hybrid DFT (HSE06) predicts that a Te_Si center in CdSiP₂ chalcopyrite (1 of 10 replaced) has a substitution energy of 3.54 eV.

DFT-PBEsol predicts that an Al_Ge center (next to 2 Ge and 8 Ti) in Ti₄TaGe₃ in C2/c (1 of 12 replaced) (remark: doubtful: it relaxed to a cell whose proportions differ from the given one's by over 8%) has a substitution energy of 0.96 eV.

DFT-PBEsol predicts that a Zr_Ni center in CaF2-type NiSi₂ (1 of 8 replaced) has a substitution energy of 2.74 eV.

TM gives a Bi_Pb center in Sr₂CaPbSe₄ in P2/m (1 of 4 replaced) (remark: doubtful: it includes the strain energy of another functional's geometry) a substitution energy of 1.75 eV.

DFT-PBEsol predicts that substitutional vanadium on the Si site (site 5 of 5) in 15R-SiC in R3m (1 of 35 replaced) has a substitution energy of 2.50 eV.

rVV10 gives a Ti_V center in V₂CdCl₆ in C2/m (1 of 6 replaced) (remark: not the ground state) a substitution energy of -0.60 eV.

hybrid DFT (HSE06) gives a Zr_Ca center (next to 4 Au and 3 Pt) in Ca₂PtAu in Amm2 (1 of 12 replaced) (remark: doubtful) a substitution energy of 0.50 eV.

PET-MAD-S 1.6 (machine-learned potential) gives a Br-on-As substitution in B8 AlAs (on 1 of 24 sublattice sites) a substitution energy of -0.65 eV.